Simulation summary

ordered Sn0.25Ge0.75 (#160) / DFT-LDA / average DOS within approximately ±0.2 eV of the Fermi level 0.068 states/eV per atom
orthorhombic palladium disulfide, free-standing 2D crystal, 2-layer stack / rev-vdW-DF2 / electron affinity 4.71 eV
ZrTiN2 (R-3m), W substituting for Ti, 1 in 7 / r²SCAN / a-axis length 3.139 Å / c 15.24 Å / average distance from the dopant site to its 6 nearest neighbors 2.209 Å / per-atom volume change ΔV/V0 0.169 %
TiNb5C3N3 (Cm), O substituting for C (site 2 of 3), 16.7% O / r²SCAN / average DOS within approximately ±0.4 eV of the Fermi level 0.341 states/eV per atom
(11-20) In3AsSb2 surface (#156), film 9.0 angstroms in thickness / GGA-PBEsol / E_vac − E_VBM 4.69 eV
Hf3ZrCN3 (#25), neutral zirconium vacancy (VZr), 32-site supercell, all Δμ = 0 relative to the elemental phases / r²SCAN (remark: doubtful: it includes the strain energy of another functional's geometry) / formation enthalpy 3.60 eV
Ta4GeC3 (#215), neutral tantalum vacancy (VTa), 64-site supercell, all Δμ = 0 relative to the elemental phases / GGA-PBEsol (remark: doubtful: it includes the strain energy of another functional's geometry) / formation enthalpy 3.87 eV
ordered ZnSe0.5Te0.5 (#160) / Stillinger-Weber (force field) / cell volume per atom 25.6 Å³/atom